Calculated properties

| Formula | Case | Method | Remark | Initial-state Ga 1s binding-energy shift (relative to its element's mean in the defect-free film) [eV] | Initial-state Ga 1s binding-energy shift (relative to the same atom without the defect) [eV] |
|---|---|---|---|---|---|
| InGaZnO₄ (amorphous, low density, 5.24 g/cm³) | Ga atom (bonded to 4 O; 2.54 Å from the defect) at interstitial H (charge -1; as a hydroxyl; nearest metals Zn at 2.5 Å, Ga at 2.5 Å, In at 2.6 Å, In at 2.7 Å and Zn at 3.0 Å) | r2SCAN | not checked against measurements; a learned potential made the glass; metals trap two of the electrons, and in HSE06 such forms are almost never as stable as charge +1; includes a lasting rearrangement of the glass; without the cell's charged background, about 0.2 eV higher per unit of positive charge; with the core hole its sign may differ | 0.03 | 0.10 |